Computed values

trirutile-type lithium hexafluorogermanate | GGA-PBE | formation energy from the elements: -2.7 eV per atom
Bi2Sn2Se2S3 (P-3m1) | r²SCAN+rVV10 | formation energy from the elements: -0.4 eV per atom
CsCl-type GdAl | r2SCAN meta-GGA | formation energy from the elements: -0.4 eV per atom
Cs2PbCrCl6 (I4/mmm) | r²SCAN+U+rVV10 | formation energy from the elements: -1.8 eV per atom
olivine-type Fe2SiSe4 | r2SCAN meta-GGA | formation energy from the elements: -0.4 eV per atom
La4Mg2PdGe3 (Immm) | r2SCAN meta-GGA | formation energy from the elements: -0.8 eV per atom
ScGaO3 (scandium gallium oxide) (R-3) | vdW-DF-cx | formation energy from the elements: -2.8 eV per atom
LiGe4P3 (Amm2) | GGA-PBE | formation energy from the elements: -0.1 eV per atom
dirubidium tungstate (C2/m) | r²SCAN+rVV10 | formation energy from the elements: -2.4 eV per atom
CsFeCrF6 (cesium iron chromium fluoride) (Imma) | r²SCAN+U | formation energy from the elements: -3.0 eV per atom
Pd6PtHg2Tl (Cmmm) | r2SCAN meta-GGA | formation energy from the elements: -0.2 eV per atom
Ti9Sn2B2S6 (P-6m2) | GGA-PBE | formation energy from the elements: -1.2 eV per atom